{"formula": "orthorhombic GeSe", "sg": "Pmn2_1", "xc": "optB86b-vdW", "E_exf per unit area [meV Å⁻²]": 31.2}